At the PBE0-D3(BJ)//ωB97X-D3(BJ) level, the reactant complex of the gas-phase reaction Ru(C2H5)Cp(CO) + Si(OH)3(Si(OH)3) → Ru(Si(OH)3)2(C2H5)Cp(CO) (singlet; second reactant: a molecular model of an oxygen vacancy, which is an Si-Si bond; surface modeled: silica) (remark: not checked against measurements) shows a 298 K enthalpy referenced to the isolated reactants of -46.0 kJ mol⁻¹.
At the r2SCAN + transition-state theory with a kT/h prefactor level, a Si dangling bond with three Si back-bonds near the SiO2/Si0.75Ge0.25(001) interface, the Si0.75Ge0.25 strained to Si (0.8 Å into the Si0.75Ge0.25 from interface 2, total charge 0, reaction: Si• + H2 → Si-H + H) (remark: one path at one site in one model; the released atom ends up bonded, not free; an end point may not be fully relaxed; the path dips below its end; the same calculation in HSE06 missed its lab check) shows a log10 of the ZPE-corrected reverse rate constant in s⁻¹ at 125 °C of 3.5 and a log10 of the ZPE-corrected reverse rate constant in s⁻¹ at 400 °C of 7.5.
According to rev-vdW-DF2, the reaction CH2C* → CH2* + C* on Sc/Si-terminated ScSi(010) (axes c < a < b) (remark: this method missed its lab check; the program warned about an electronic state) has an E_a from the adsorbed reactant of 1.79 eV.
According to r2SCAN ΔSCF on HSE06 geometries, a Si atom (bonded to 4 Si at 2.34 to 2.36 Å; 2.6 Å from the defect's centre; 7.2 Å into the Si0.75Ge0.25 from the Si0.75Ge0.25/SiO2 interface at the channel's lower face) at interstitial H (charge -1; 7.5 Å into the Si0.75Ge0.25 from the Si0.75Ge0.25/SiO2 interface at the channel's lower face) in a stack of HfO2/SiO2 on Si0.75Ge0.25(001) strained to Si (remark: atoms' shifts narrowly missed their lab check; one small model of the interface; the alloy is an ordered stand-in; the frozen core made Si's shifts 12% too large in test molecules) has a Si 2p binding energy shift with respect to the same atom without the defect of -0.48 eV.
At the DD-PBE0 on r2SCAN+rVV10 geometries level, the perovskite modification of SrTiO3 ((110) film clamped to the lattice of SrVO3, space group Imm2) (remark: not checked against measurements) shows a computed band gap of 3.41 eV.
According to transition-state theory on ωB97M-V//r2SCAN+rVV10, the reaction Si2H6(g) → SiH3* + SiH3* (dissociative adsorption) at the two atoms of one dimer (bare Ge and bare Ge) on otherwise H-covered Si(001)-2×1 (2.36 nm² cell) (remark: r2SCAN+rVV10 missed its lab check on barriers) has a log10 of the rate in s⁻¹ per unoccupied site for gas-phase reactant at 1 Torr crossing the barrier at 400 °C of -1.8, a log10 of the rate in s⁻¹ per unoccupied site for gas-phase reactant at 1 Torr crossing the barrier at 600 °C of -0.9, a log10 of the rate in s⁻¹ per unoccupied site for gas-phase reactant at 1 Torr crossing the barrier at 800 °C of -0.3, a log10 of the rate in s⁻¹ per unoccupied site for gas-phase reactant at 1 Torr crossing the barrier at 1000 °C of 0.1, a log10 k_ads→TS (k in s⁻¹) at 400 °C of 5.0 and a log10 k_ads→TS (k in s⁻¹) at 600 °C of 6.7.
According to r²SCAN, a Ga atom (bonded to 4 O; 2.71 Å from the defect) at interstitial H (charge -1; as a hydroxyl; nearest metals In at 2.6 Å, In at 2.6 Å, Ga at 2.7 Å, Zn at 2.8 Å and In at 3.1 Å) in amorphous In-Ga-Zn oxide (In:Ga:Zn = 3:1:2) (remark: not checked against measurements; a learned potential made the glass; it may ionize in a larger cell; metals trap two of the electrons, and in HSE06 such forms are almost never as stable as charge +1; without the cell's charged background, about 0.2 eV higher per unit of positive charge; with the core hole its sign may differ) has an initial-state ΔBE(Ga 1s) vs. the Ga mean in the defect-free film of 0.24 eV and an initial-state Ga 1s core-level shift (CLS) from the same atom's binding energy in the pristine structure of -0.08 eV.
According to r2SCAN+rVV10, one He atom in amorphous Si4O5N2 (at one cell's lowest site, centred 2.86 Å from the nearest atom of the undisturbed glass, closest contact He to O 2.87 Å) (remark: not checked against measurements; a learned potential made the glass) has a dissolution energy (referenced to the free gas, negative if favorable) of -0.04 eV and a ZPE correction to E_sol of 0.02 eV.